DFT results

| compound | system | method | remark | initial-state contribution to the In 1s binding energy shift from the average over In atoms in the defect-free film [eV] | change in the atom's initial-state In 1s binding energy on introducing the defect [eV] |
|---|---|---|---|---|---|
| amorphous InGaZnO4 with a low mass density of 4.75 g cm⁻³ | In atom (bonded to 5 O; 3.44 Å from the defect) at interstitial H (charge +1; as a hydroxyl; nearest metals Zn at 2.5 Å, In at 2.6 Å, Ga at 2.6 Å, Zn at 2.6 Å and Zn at 2.8 Å) | r²SCAN | not checked against measurements; a learned potential made the glass; includes a lasting rearrangement of the glass; without the cell's charged background, about 0.2 eV higher per unit of positive charge; with the core hole its sign may differ | 0.65 | 0.13 |